formula	case	theory	remark	result
otherwise Cl-terminated Si(001)-(2×1) with rebonded SB steps	reaction CH3* + H* → CH4(g) (recombinative desorption) at two neighbouring rebonded atoms at a step's foot (Si-CH3 and Ge-H), slab model with a 4.73 nm² lateral cell	transition-state theory on r2SCAN+rVV10	this method missed its lab check on barriers	log10 of the rate constant in s⁻¹ at 400 °C -5.8; log10 of the rate constant in s⁻¹ at 600 °C -1.4; log10 of the rate constant in s⁻¹ at 800 °C 1.4; log10 of the rate constant in s⁻¹ at 1000 °C 3.3
otherwise hydrogen-terminated 4H-SiC(000-1) surface	reaction SiH3* + H* → SiH2* + H2(g) (elimination from an adsorbed fragment; the group's H leaves with the other site's H) at two neighbouring top atoms (C-SiH3 and C-H), simulation box cross-sectional area: 0.98 nm2	transition-state theory on HSE06-D3(BJ)//r2SCAN+rVV10 with a ωB97M-V cluster correction	not checked against measurements	log₁₀(k/s⁻¹) for barrier crossing at 1100 °C -1.1; log₁₀(k/s⁻¹) for barrier crossing at 1350 °C 1.1; log₁₀(k/s⁻¹) for barrier crossing at 1600 °C 2.7